According to HSE06, BaSrLaWO6 in P-1 has a sizes of the largest moments within atomic spheres (W) of 0.42 μB.
At the HSE06 level, Ba2YCu3O6F in Pmmm shows a sizes of the largest moments within atomic spheres (Cu) of 0.68 μB.
At the HSE06 level, CaLaMnSnO6 in P1 shows a sizes of the largest moments within atomic spheres (Mn) of 3.34 μB.
According to HSE06, NpO2(SeO3) in P21/m has a sizes of the largest moments within atomic spheres (Np) of 0.78 μB.